{"compound": "triclinic Nd4PdO7", "space_group": "P-1, No. 2", "method": "r2SCAN", "stiffness coefficient c11 [GPa]": 225, "stiffness coefficient c12 [GPa]": 88.9, "stiffness coefficient c13 [GPa]": 118, "stiffness coefficient c22 [GPa]": 178, "stiffness coefficient c23 [GPa]": 111, "stiffness coefficient c33 [GPa]": 244}
{"compound": "monoclinic NiFeCl6", "space_group": "C2/m, No. 12", "method": "r²SCAN+U+rVV10", "me* at 3° from [101] [m_0]": 2.1, "me* at 4° from [10−1] [m_0]": 14, "b-axis electron effective mass [m_0]": 20}
{"compound": "tetragonal NbPd6Ag", "space_group": "P4/mmm, No. 123", "method": "r2SCAN", "mean Bader effective charge QB of Nb [e]": 1.58, "mean Bader effective charge QB of Pd [e]": -0.28, "mean Bader effective charge QB of Ag [e]": 0.10}
{"compound": "cubic Y4Pd6Pt7", "space_group": "Im-3m, No. 229", "method": "r2SCAN", "volume per atom [Å³/atom]": 17.9}
{"compound": "trigonal Cs2KI3", "space_group": "P-3m1, No. 164", "method": "r²SCAN+rVV10", "mean Bader atomic volume of cesium [Å^3]": 42.0, "mean Bader atomic volume of potassium [Å^3]": 23.9, "mean Bader atomic volume of iodine [Å^3]": 63.8}
{"compound": "SrEuMgWO6", "space_group": "F-43m", "method": "r2SCAN", "electron DOS effective mass [m_0]": 5.2, "effective DOS Nc (T = 300 K) [cm⁻³]": 3e+20, "separation between the lowest conduction band and the next one of the same spin [eV]": 0.00, "energy separation to the opposite-spin conduction band minimum [eV]": 0.01, "valence-band hole effective mass [m_0]": 18, "mh* (DOS) [m_0]": 25}
{"compound": "Rb2Na2PuSe4", "space_group": "C2/m", "method": "r²SCAN+rVV10", "ΔE_hull [meV per atom]": 53, "cohesion energy [eV atom⁻¹]": 3.47, "ρ_calc [g/cc]": 4.79, "heat of formation with spin-orbit effects included [eV atom⁻¹]": -1.431}
{"compound": "tetragonal Fe2Co5Ni", "space_group": "I4/mmm, No. 139", "method": "r2SCAN", "magnetic moment on the iron atom [Bohr magnetons]": 2.95, "magnetic moment on the nickel atom [Bohr magnetons]": 0.72}
{"compound": "CaPd3P", "space_group": "Aea2", "method": "r2SCAN", "D(EF) [per eV per atom]": 0.29}
{"compound": "orthorhombic LaAl2CmO6", "space_group": "Imm2, No. 44", "method": "r2SCAN", "valence band edge splitting ΔEv between spin channels [eV]": 0.70, "width of the fully spin-polarized energy window above the CBM [eV]": 0.09}
{"compound": "cubic Sr3Ni4Cu4", "space_group": "I-43m, No. 217", "method": "r2SCAN", "plasmonic quality factor −ε1/ε2 at 633 nm": 0.31, "solar absorptivity of the opaque material [%]": 39, "visible transmittance T_vis at a film thickness of 10 nm [%]": 30, "mean ε2 over 800–2500 nm (interband only, no Drude term)": 48}
{"compound": "rhombohedral TlFe(CO3)2", "space_group": "R-3, No. 148", "method": "r²SCAN+U", "C 2p PDOS per atom integrated over occupied states": 1.4, "normalized first moment of the occupied C 2p projected density of states about the VBM [eV]": -6.31, "O 2p PDOS per atom integrated over occupied states": 4.8, "normalized first moment of the occupied O 2p projected density of states about the VBM [eV]": -3.48}
{"compound": "rhombohedral Cs3Rb4KCl8", "space_group": "R-3m, No. 166", "method": "r²SCAN+rVV10", "volume per atom [Å³/atom]": 37.0}
{"compound": "monoclinic Pb3CuGe5O14", "space_group": "C2/c, No. 15", "method": "r²SCAN+U", "Ge–O nearest-neighbor distance [Å]": 1.72, "Cu–O nearest-neighbor distance [Å]": 1.92, "Pb–O nearest-neighbor distance [Å]": 2.27}
{"compound": "hexagonal barium ferroniobate", "space_group": "P6_3/mmc, No. 194", "method": "r²SCAN+U shifted to the HSE06 gap", "photon energy hν at the 1 per micron onset of direct absorption [eV]": 3.39, "theoretical excess of the optical onset over the energy gap [eV]": 0.62, "photon energy hν at the 10 per micron onset of direct absorption [eV]": 4.10, "direct absorption coefficient at 589 nm [per μm]": 0.00, "ideal PCE at 0.5 μm absorber thickness (direct transitions only) [%]": 2.2}
{"compound": "monoclinic YAgSnS3", "space_group": "C2/m, No. 12", "method": "r2SCAN", "heat of formation [eV atom⁻¹]": -1.12}